With mBEEF, we obtain for Al<sub>2</sub>CuNiCo(11-20) surface (No. 156) (film thickness 5.9 Å) a density of states within about 0.2 eV of the Fermi level of 0.688 states/eV per atom.
With r2SCAN+SOC, we obtain for Al<sub>2</sub>La<sub>8</sub>Ge(100) surface (No. 12) (film thickness 8.8 Å) a density of states within about 0.2 eV of the Fermi level of 1.089 states/eV per atom.
With LDA, we obtain for the (0001) surface of TaIr3 (R-3m) (11.1 Å film) a density of states within about 0.2 eV of the Fermi level of 0.726 states/eV per atom.
Calculations on the (001) surface of Hf2TaNbGe2 (Immm) (7.3 Å film) with r2SCAN yield a density of states within about 0.2 eV of the Fermi level of 0.547 states/eV per atom.
Calculations on the (100) surface of V4NiGa (Cmmm) (7.8 Å film) with HSE06 yield a density of states within about 0.2 eV of the Fermi level of 0.653 states/eV per atom.
Calculations on the (10-10) surface of YAuSi (P-62m) (6.0 Å film) with HSE06 yield a density of states within about 0.2 eV of the Fermi level of 0.383 states/eV per atom.
Calculations on Cu2PS4 (I-42m) with PBEsol+D3(BJ) yield a density of states within about 0.2 eV of the Fermi level of 0.935 states/eV per atom.
Calculations on ordered Ta<sub>0.5</sub>Nb<sub>0.5</sub>C(001) surface (No. 141) (film thickness 6.7 Å) with vdW-DF yield a density of states within about 0.2 eV of the Fermi level of 0.375 states/eV per atom.
Calculations on the (10-10) surface of Mg3Ir2RhIn3 (P-62m) (19.9 Å film) with HSE06 yield a density of states within about 0.2 eV of the Fermi level of 0.323 states/eV per atom.
With PBEsol, we obtain for InIr<sub>2</sub>W(110) surface (No. 123) (film thickness 12.1 Å) a density of states within about 0.2 eV of the Fermi level of 0.576 states/eV per atom.
With PBEsol, we obtain for a (10-10)-oriented film of VMoC<sub>2</sub> (roughly 10 Å in thickness, outermost C sites occupied by Ge) a density of states within about 0.2 eV of the Fermi level of 0.817 states/eV per atom.
With HSE06, we obtain for Rh<sub>3</sub>ScY<sub>2</sub> (No. 65) (remark: doubtful) a density of states within about 0.2 eV of the Fermi level of 0.322 states/eV per atom.
Calculations on InAuSr(100) surface (No. 62) (film thickness 15.3 Å) with TASK yield a density of states within about 0.2 eV of the Fermi level of 0.450 states/eV per atom.
Calculations on the (010) surface of Ag5Cu4 (Fmm2) (11.8 Å film) with r2SCAN+SOC yield a density of states within about 0.2 eV of the Fermi level of 0.312 states/eV per atom.
Calculations on the (100) surface of Cu7GaSi2 (I4/mmm) (7.9 Å film) with PBEsol yield a density of states within about 0.2 eV of the Fermi level of 0.349 states/eV per atom.
With HSE06, we obtain for InIrY<sub>2</sub>(110) surface (No. 123) (film thickness 7.3 Å) a density of states within about 0.2 eV of the Fermi level of 0.662 states/eV per atom.
Calculations on YLa<sub>4</sub>Mg<sub>3</sub>(110) surface (No. 123) (film thickness 8.2 Å) with HSEsol yield a density of states within about 0.2 eV of the Fermi level of 0.992 states/eV per atom.
Calculations on Ru<sub>3</sub>Ti<sub>2</sub>Y(110) surface (No. 123) (film thickness 8.8 Å) with r2SCAN (remark: doubtful) yield a density of states within about 0.2 eV of the Fermi level of 0.833 states/eV per atom.
With PBEsol, we obtain for ScGdGe (No. 139) a density of states within about 0.2 eV of the Fermi level of 0.838 states/eV per atom, a spin polarisation near the Fermi level of 14.05 % and a largest spin moment on one atom of 7.280 μB.
With PBEsol, we obtain for VNbC(010) surface (No. 12) (film thickness 6.0 Å) a density of states within about 0.2 eV of the Fermi level of 0.848 states/eV per atom.
With HSE06, we obtain for Au<sub>2</sub>NiLa<sub>2</sub> (No. 12) a density of states within about 0.2 eV of the Fermi level of 0.450 states/eV per atom.
Calculations on the (100) surface of LaSb2 (P4/nmm) (13.6 Å film) with N12 yield a density of states within about 0.2 eV of the Fermi level of 0.537 states/eV per atom.
With HSE06, we obtain for Ru<sub>3</sub>Sc<sub>3</sub>BP<sub>2</sub>(10-10) surface (No. 189) (film thickness 22.6 Å) a density of states within about 0.2 eV of the Fermi level of 0.237 states/eV per atom.
With PBEsol, we obtain for a (010)-oriented film of SnZn<sub>5</sub>Sc<sub>6</sub> (film thickness ~7 Å, {110}-oriented with respect to the parent cubic axes, Mg in place of the outermost Sc) a density of states within about 0.2 eV of the Fermi level of 0.560 states/eV per atom.